DFT results

We ran PBE0-D3(BJ)//ωB97X-D3(BJ) (ωB97X-V for some structures) on the reactant complex of the gas-phase oxidative addition Ru(C6H6) + HBr → RuH(C6H6)Br (triplet) (remark: not checked against measurements) and found that its enthalpy at 298 K relative to the separated reactants is -59.1 kJ/mol.